Computed values

Calculations on CoAl intermetallic (R-3m) (spins alternating (11-20) planes) with LDA yield a density of states within about 0.4 eV of the Fermi level of 1.087 states/eV per atom and a largest spin moment on one atom of 0.000 μB.
Calculations on indium copper oxide (InCuO) (C2/c) (at 2.5 GPa) with rev-vdW-DF2 yield a density of states within about 0.4 eV of the Fermi level of 0.206 states/eV per atom.
With LDA, we obtain for TaMo3Te8 (P-6m2) (remark: doubtful) a density of states within about 0.4 eV of the Fermi level of 0.267 states/eV per atom.
With PBE, we obtain for AuCuSn2 (R3) (+1% biaxial strain in the (0001) plane) a density of states within about 0.4 eV of the Fermi level of 0.381 states/eV per atom, an energy relative to the unstrained cell of 1.590 meV/atom and a mean in-plane stress, positive in tension of 1.343 GPa.
Calculations on TaSi5Ge6 (P-4m2) with vdW-DF yield a density of states within about 0.4 eV of the Fermi level of 0.311 states/eV per atom.
Calculations on tungsten rhenium oxide (WReO6) (I4/mmm) with PBEsol (remark: doubtful: the k-mesh, or the interpolation on it, may be too coarse) yield a density of states within about 0.4 eV of the Fermi level of 0.148 states/eV per atom.
With PBEsol, we obtain for tantalum tungsten molybdenum sulfide (TaW2MoS8) (Pmm2) (+2.4% uniaxial strain along [100]) a density of states within about 0.4 eV of the Fermi level of 0.215 states/eV per atom.
Calculations on cobalt nickel silicide (CoNi3Si8) (P4/mmm) (+2.25% shear strain between [110] and [001]) with LDA yield a density of states within about 0.4 eV of the Fermi level of 0.193 states/eV per atom, an energy relative to the unstrained cell of 2.247 meV/atom and a shear stress of 2.572 GPa.
Calculations on Si11C (Pm) (+0.5% biaxial strain in the (001) plane) with PBE yield a density of states within about 0.4 eV of the Fermi level of 0.065 states/eV per atom, an energy relative to the unstrained cell of 0.570 meV/atom and a mean in-plane stress, positive in tension of 1.038 GPa.
Calculations on Ga4Al4N7Sb (Pm) with PBEsol yield a density of states within about 0.4 eV of the Fermi level of 0.094 states/eV per atom.
With LDA (VWN), we obtain for TiMo4Cr3N8 (P3m1) a density of states within about 0.4 eV of the Fermi level of 0.566 states/eV per atom.
With PBEsol, we obtain for VNbO4 (Pc) a density of states within about 0.4 eV of the Fermi level of 0.403 states/eV per atom, a spin polarisation near the Fermi level of 68.77 % and a largest spin moment on one atom of 1.621 μB.